PBEsol gives La4AlGa3O12 (space group P-1) a shear modulus (VRH average) of 88.54 GPa, a Young's modulus (Voigt–Reuss–Hill average) of 227.3 GPa, a largest normal-mode wavenumber at the simulation cell's Brillouin-zone center of 705.2 cm⁻¹, a ΔE_mix vs. Pnma LaGaO3 and Pnma LaAlO3 of 5.001 meV atom⁻¹, a Poisson's ratio (Voigt–Reuss–Hill average) of 0.283 and a longitudinal sound speed in the polycrystalline material of 6.420 km/s.